DFT results

According to HSE06@PBE, the (11-20) ordered Ga0.5Al0.5N surface in P3m1 (4.7 Å thick) has an electron affinity (EA) of 3.51 eV. According to PBE, the (110) chalcopyrite ZnGeP2 surface (5.8 Å thick) has an electron affinity (EA) of 5.08 eV. Measurements on ZnGeP2 (I-42d) find an electron affinity of 3.58 eV. According to PBEsol, a (100)-oriented film of GeSiN2O (around 10 Å in thickness, indices relative to the ordered structure's axes, outermost N exchanged for P) has an electron affinity (EA) of 3.81 eV. According to PBE+D3(BJ), the (100) In2AlSb3 surface in I-4m2 (4.5 Å thick) has an electron affinity (EA) of 3.53 eV. According to LDA, an atomically thin sheet of BiI3 in P-31m (1 layer thick) has an electron affinity (EA) of 4.26 eV. At the optB86b-vdW level, an atomically thin sheet of Sb2Te3 in Pnma (1 layer thick) shows an electron affinity (EA) of 4.14 eV. According to AM05, the (11-20) ordered AlP0.4As0.6 surface in R3m (6.0 Å thick) has an electron affinity (EA) of 4.99 eV. According to LDA+U, the (001) surface of tetragonal scheelite BiVO4 in I41/a (5.8 Å film) has an electron affinity (EA) of 4.52 eV. At the rev-vdW-DF2 level, an atomically thin sheet of SnPS3 in R-3 (1 layer thick) shows an electron affinity (EA) of 4.27 eV. At the HSE06@PBE level, an atomically thin sheet of ordered Sn0.5Ge0.5Se in P21/m (1 layer thick) shows an electron affinity (EA) of 3.77 eV. At the r2SCAN level, the N(O) defect (site 3 of 3) in a sheet of SbAsO4 (1 of 16 replaced) shows an electron affinity (EA) of 5.10 eV. According to r2SCAN, an atomically thin sheet of ordered AlTe0.5Se0.5 (remark: doubtful) has an electron affinity (EA) of 3.58 eV. According to HSE06@PBE, the (010) Be3ZnSTeSe2 surface in Cm (7.6 Å thick) has an electron affinity (EA) of 3.82 eV. According to LDA, the (010) ordered Sc0.5In0.5N surface in Pmmn (6.8 Å thick) has an electron affinity (EA) of 3.03 eV. At the PBEsol level, the (001) YSc2N3 surface in Immm (9.8 Å thick) shows an electron affinity (EA) of 3.52 eV. At the LDA level, the (110) cubic InN surface (14.1 Å thick) shows an electron affinity (EA) of 5.21 eV. Experiment gives InN (P63mc) an electron affinity of 5.8 eV. According to r²SCAN+rVV10, a sheet of CdCl2-type CoCl2 in R-3m (4 layers) has an electron affinity (EA) of 5.36 eV. According to PBEsol, the (10-10) surface of InGa5As6 in P31m (6.1 Å film) has an electron affinity (EA) of 4.50 eV. At the HSE06 level, the (010) surface of Ga3P2Sb in Imm2 (6.1 Å film) shows an electron affinity (EA) of 4.60 eV. According to r²SCAN+rVV10, a sheet of Bi3SbTe6 in Pm (3 layers) (remark: doubtful) has an electron affinity (EA) of 4.48 eV. At the r²SCAN+rVV10 level, an atomically thin sheet of ordered GaSe0.25S0.75 in Cm (1 layer thick) (remark: doubtful) shows an electron affinity (EA) of 3.59 eV. According to TPSS, the (001) LaNbO4 surface in I41/a (11.7 Å thick) has an electron affinity (EA) of 2.94 eV. At the r2SCAN level, the (010) Li3AlGa2S3Se3 surface in Cm (5.5 Å thick) shows an electron affinity (EA) of 3.25 eV. According to HSE06@PBE, a (11-20)-oriented film of In2GaAs3 (approximately 11 Å thick, {110} in cubic notation, with phosphorus replacing the outermost arsenic) has an electron affinity (EA) of 4.19 eV. According to optB86b-vdW, an atomically thin sheet of tetragonal SnO (1 layer thick) has an electron affinity (EA) of 2.53 eV. Experiment gives SnO (P4/nmm) an electron affinity of 3.8 eV (printed film about 4 nm thick, UPS). According to PBEsol, a (110)-oriented film of MgTe (film thickness ~12 Å) has an electron affinity (EA) of 4.22 eV. According to PBE, the (11-20) Al3PAs2 surface in P3m1 (9.9 Å thick) has an electron affinity (EA) of 4.70 eV. According to PBE+D3(BJ), an atomically thin sheet of Hf2TiS6 in C2/m (2L) has an electron affinity (EA) of 5.61 eV. According to PBEsol, the (010) SnGe2C3 surface in Imm2 (15.0 Å slab, dangling bonds saturated with H) has an electron affinity (EA) of 2.73 eV. At the PBE+D3(BJ) level, an atomically thin sheet of CdI2-type HfS2 (5L) shows an electron affinity (EA) of 5.24 eV. At the HSE06@PBE level, the (001) surface of Ag2CO3 in P21/m (4.9 Å film) shows an electron affinity (EA) of 3.95 eV. At the PBE level, the (11-20) AlBN2 surface in P3m1 (5.7 Å thick) shows an electron affinity (EA) of 2.72 eV.